First-principles data

Ag3Zn3Ge2 [Pmm2], +0.8% biaxial strain in the (001) plane by r2SCAN => longest distance from Zn to its first shell of neighbours 2.931 Å, strain normal to the (001) plane -1.115 %